{"compound": "Ag1 Al1 Zn2", "space_group": "R-3m, No. 166", "method": "DFT-PBEsol", "V/N [Å^3/atom]": 15}
{"compound": "Mo3 N4 Na1", "space_group": "R3m, No. 160", "method": "DFT-PBEsol", "enthalpy of formation [eV/atom]": -0.6}